Calculated properties

r2SCAN with HSE06 band edges gives europium on the lead site in Pb5ZrTi4O15 (#35) (site 4e at 0 0.2 -0.01, in the growth that favours it most) an energy of formation for net charge +1 with the electron chemical potential at the VBM of -1.46 eV and an energy of formation for net charge 0 with the electron chemical potential at the VBM of 0.15 eV.
r2SCAN+rVV10 with HSE06 band edges predicts that indium on the cadmium site in CsCdBr3 (#194) (in the growth that favours it most) (remark: further charges may be stable) has an energy of formation for net charge +1 with the electron chemical potential at the VBM of -2.06 eV, an energy of formation for net charge 0 with the electron chemical potential at the VBM of 0.71 eV and an energy of formation for net charge -1 with the electron chemical potential at the VBM of 3.33 eV.
r2SCAN+rVV10 with HSE06 band edges predicts that antisite zinc on the mercury sublattice in HgZnTe2 (#115) (in the growth that favours it most) has an energy of formation for net charge 0 with the electron chemical potential at the VBM of 0.00 eV.
r2SCAN+rVV10 with HSE06 band edges predicts that In vacancy in Ba3InSe4Br (I4/mcm) (in the growth that favours it most) has an energy of formation for net charge -3 with the electron chemical potential at the VBM of 6.37 eV.
r2SCAN+rVV10 with HSE06 band edges gives oxygen on the arsenic site in BaCaMgAsP (#36) (in the growth that favours it most) (remark: further charges may be stable) an energy of formation for net charge +1 with the electron chemical potential at the VBM of 1.18 eV and an energy of formation for net charge 0 with the electron chemical potential at the VBM of 2.47 eV.
r2SCAN with HSE06 band edges predicts that S vacancy in Ag2HgGeS4 (Pc) (site 2a at 0.37 0.33 0.27, in the growth that favours it most) has an energy of formation for net charge +2 with the electron chemical potential at the VBM of -0.11 eV.
r2SCAN with HSE06 band edges predicts that Ho on Ga's site in Ga3AlP4 (P-43m) (in the growth that favours it most) has an energy of formation for net charge +1 with the electron chemical potential at the VBM of 2.87 eV, an energy of formation for net charge 0 with the electron chemical potential at the VBM of 2.37 eV, an energy of formation for net charge -1 with the electron chemical potential at the VBM of 4.94 eV and an energy of formation for net charge -2 with the electron chemical potential at the VBM of 7.66 eV.
r2SCAN with HSE06 band edges gives interstitial O in BaSm2PtO5 (P4/mbm) (in the growth that favours it most) (remark: further charges may be stable) an energy of formation for net charge 0 with the electron chemical potential at the VBM of 1.91 eV, an energy of formation for net charge -1 with the electron chemical potential at the VBM of 3.41 eV and an energy of formation for net charge -2 with the electron chemical potential at the VBM of 6.07 eV.
r2SCAN with HSE06 band edges gives a missing fluorine atom in Ba2CaF6 (#71) (site 4h at 0 0.28 0.5, in the growth that favours it most) (remark: further charges may be stable) an energy of formation for net charge +1 with the electron chemical potential at the VBM of -6.92 eV, an energy of formation for net charge 0 with the electron chemical potential at the VBM of 0.44 eV and an energy of formation for net charge -1 with the electron chemical potential at the VBM of 8.72 eV.
r2SCAN+rVV10 with HSE06 band edges predicts that Te vacancy in SiAsTe3 (R-3) (in the growth that favours it most) has an energy of formation for net charge -4 with the electron chemical potential at the VBM of 2.67 eV.
r2SCAN with HSE06 band edges gives As vacancy in BeZnGe2As4 (I-42m) (in the growth that favours it most) (remark: further charges may be stable) an energy of formation for net charge 0 with the electron chemical potential at the VBM of 1.95 eV and an energy of formation for net charge -1 with the electron chemical potential at the VBM of 2.67 eV.
r2SCAN with HSE06 band edges predicts that Ge on Ga's site in zinc-blende GaAs (F-43m) (in the growth that favours it most) (remark: further charges may be stable) has an energy of formation for net charge +1 with the electron chemical potential at the VBM of -0.32 eV, an energy of formation for net charge 0 with the electron chemical potential at the VBM of 1.03 eV and an energy of formation for net charge -1 with the electron chemical potential at the VBM of 2.92 eV.
r2SCAN with HSE06 band edges gives magnesium on the yttrium site in Y4Hf3O12 (#2) (site 2i at 0.11 0.13 0.4, in the growth that favours it most) an energy of formation for net charge +1 with the electron chemical potential at the VBM of 1.05 eV, an energy of formation for net charge 0 with the electron chemical potential at the VBM of 1.87 eV and an energy of formation for net charge -1 with the electron chemical potential at the VBM of 3.17 eV.
r2SCAN+rVV10 with HSE06 band edges gives magnesium on the aluminum site in GaAlSb2 (#115) (in the growth that favours it most) an energy of formation for net charge 0 with the electron chemical potential at the VBM of 0.90 eV and an energy of formation for net charge -1 with the electron chemical potential at the VBM of 0.92 eV.
r2SCAN with HSE06 band edges gives a missing oxygen atom in Sr3Ga2O6 (#139) (site 8g at 0 0.5 0.08, in the growth that favours it most) an energy of formation for net charge +2 with the electron chemical potential at the VBM of -4.16 eV and an energy of formation for net charge 0 with the electron chemical potential at the VBM of 0.83 eV.
r2SCAN+rVV10 with HSE06 band edges gives a hydrogen interstitial in ScInTe3 (#36) (in the growth that favours it most) an energy of formation for net charge +1 with the electron chemical potential at the VBM of 0.90 eV and an energy of formation for net charge -1 with the electron chemical potential at the VBM of 2.54 eV.
r2SCAN with HSE06 band edges predicts that Li on Mg's site in MgPdPt2O6 (Cmmm) (in equilibrium with the phases into which the crystal would decompose) has an energy of formation for net charge 0 with the electron chemical potential at the VBM of 1.66 eV and an energy of formation for net charge -1 with the electron chemical potential at the VBM of 1.77 eV.
r2SCAN with HSE06 band edges predicts that a missing ruthenium atom in RuSi4P4 (#1) (in the growth that favours it most) has an energy of formation for net charge +1 with the electron chemical potential at the VBM of 2.77 eV, an energy of formation for net charge 0 with the electron chemical potential at the VBM of 2.67 eV, an energy of formation for net charge -1 with the electron chemical potential at the VBM of 4.02 eV and an energy of formation for net charge -2 with the electron chemical potential at the VBM of 5.70 eV.
r2SCAN with HSE06 band edges gives a hydrogen interstitial in SrSc2S4 (#62) (in the growth that favours it most) an energy of formation for net charge +1 with the electron chemical potential at the VBM of 0.23 eV and an energy of formation for net charge -1 with the electron chemical potential at the VBM of 3.99 eV.
r2SCAN with HSE06 band edges predicts that a missing oxygen atom in Bi2WO6 (#41) (site 8b at 0.23 0.25 0.71, in the growth that favours it most) (remark: further charges may be stable; By its imaginary polar vibration the perfect crystal would distort at 0 K, and these numbers are for the undistorted form) has an energy of formation for net charge +2 with the electron chemical potential at the VBM of -3.92 eV, an energy of formation for net charge +1 with the electron chemical potential at the VBM of -0.99 eV and an energy of formation for net charge 0 with the electron chemical potential at the VBM of 1.54 eV.
r2SCAN with HSE06 band edges predicts that fluorine on the sulfur site in CuIn2PS2 (#119) (in the growth that favours it most) (remark: further charges may be stable) has an energy of formation for net charge +1 with the electron chemical potential at the VBM of 0.33 eV and an energy of formation for net charge -1 with the electron chemical potential at the VBM of 2.68 eV.
r2SCAN with HSE06 band edges gives yttrium on the calcium site in Ca3N2 (#167) (in the growth that favours it most) (remark: further charges may be stable) an energy of formation for net charge +1 with the electron chemical potential at the VBM of -0.93 eV and an energy of formation for net charge 0 with the electron chemical potential at the VBM of 0.77 eV.
r2SCAN+rVV10 with HSE06 band edges gives phosphorus on the sulfur site in 1T-TiS2 (in the growth that favours it most) (remark: further charges may be stable) an energy of formation for net charge +1 with the electron chemical potential at the VBM of 1.68 eV and an energy of formation for net charge -1 with the electron chemical potential at the VBM of 1.74 eV.
r2SCAN+rVV10 with HSE06 band edges gives vanadium on the antimony site in BiSbTe3 (#160) (in the growth that favours it most) an energy of formation for net charge 0 with the electron chemical potential at the VBM of 0.55 eV and an energy of formation for net charge -1 with the electron chemical potential at the VBM of 0.62 eV.
r2SCAN with HSE06 band edges predicts that antisite erbium on the potassium sublattice in KErO2 (#166) (in the growth that favours it most) (remark: further charges may be stable) has an energy of formation for net charge +2 with the electron chemical potential at the VBM of -5.08 eV.
r2SCAN+rVV10 with HSE06 band edges gives antisite selenium on the tellurium sublattice in Cu2CdGeTe2Se2 (#42) (in the growth that favours it most) an energy of formation for net charge 0 with the electron chemical potential at the VBM of -0.03 eV.
r2SCAN with HSE06 band edges predicts that an oxygen self-interstitial in Pb2B2O5 (#1) (in the growth that favours it most) (remark: further charges may be stable) has an energy of formation for net charge 0 with the electron chemical potential at the VBM of 1.54 eV, an energy of formation for net charge -1 with the electron chemical potential at the VBM of 3.37 eV and an energy of formation for net charge -2 with the electron chemical potential at the VBM of 5.22 eV.
r2SCAN+rVV10 with HSE06 band edges gives chromium on the magnesium site in Ca2MgAs2 (#36) (in the growth that favours it most) an energy of formation for net charge +3 with the electron chemical potential at the VBM of 0.56 eV, an energy of formation for net charge +2 with the electron chemical potential at the VBM of 0.01 eV, an energy of formation for net charge +1 with the electron chemical potential at the VBM of 0.08 eV, an energy of formation for net charge 0 with the electron chemical potential at the VBM of 0.55 eV and an energy of formation for net charge -1 with the electron chemical potential at the VBM of 1.51 eV.
r2SCAN with HSE06 band edges predicts that Al on Mg's site in Ba2MgC6O6N6 (R-3) (in equilibrium with the phases into which the crystal would decompose) (remark: further charges may be stable) has an energy of formation for net charge +1 with the electron chemical potential at the VBM of -1.53 eV.
r2SCAN with HSE06 band edges gives interstitial O in parawollastonite (CaSiO3) (P21/c) (in the growth that favours it most) an energy of formation for net charge +2 with the electron chemical potential at the VBM of 0.71 eV, an energy of formation for net charge +1 with the electron chemical potential at the VBM of 1.12 eV, an energy of formation for net charge 0 with the electron chemical potential at the VBM of 2.35 eV, an energy of formation for net charge -1 with the electron chemical potential at the VBM of 5.47 eV and an energy of formation for net charge -2 with the electron chemical potential at the VBM of 9.06 eV.
r2SCAN with HSE06 band edges gives lithium on the cadmium site in CdZnS2 (#115) (in the growth that favours it most) an energy of formation for net charge +1 with the electron chemical potential at the VBM of 0.98 eV, an energy of formation for net charge 0 with the electron chemical potential at the VBM of 1.08 eV and an energy of formation for net charge -1 with the electron chemical potential at the VBM of 1.39 eV.
r2SCAN+rVV10 with HSE06 band edges gives a missing antimony atom in Ca2Sb (#139) (in the growth that favours it most) (remark: further charges may be stable) an energy of formation for net charge +1 with the electron chemical potential at the VBM of 0.57 eV.